DFT results

We ran GGA-PBEsol on hexagonal Pt3 V1(0001) surface (P63/mmc, no. 194) (4.5 Å thin film) and found that its magnetic moment per atom is 0.02 Bohr magnetons per atom. We ran GGA-PBEsol on cubic Ge1 Ir1 Mn1 Ti1(110) surface (F-43m, no. 216) (8.4 Å thin film) and found that its magnetic moment per atom is 0.31 Bohr magnetons per atom.